Calculated properties

* InGaZnO$_{4}$ in the amorphous state, Ga atom (neighbours O at 1.88, 1.90, 1.95 and 2.01 Å; H at 1.67 Å; nearest metal In at 2.95 Å; 1.67 Å from the defect) at an O vacancy holding two H (charge 0; as two H on metals; the missing O was bonded to 2 In, 1 Ga and 1 Zn; nearest metals Ga at 2.1 Å, In at 2.2 Å, Zn at 2.3 Å, In at 2.5 Å and Zn at 3.2 Å): HSE06 ΔSCF on r2SCAN geometries (remark: not checked against measurements; a learned potential made the glass) core-level Ga 2p binding-energy shift (relative to its element's mean in the defect-free film) 0.06 eV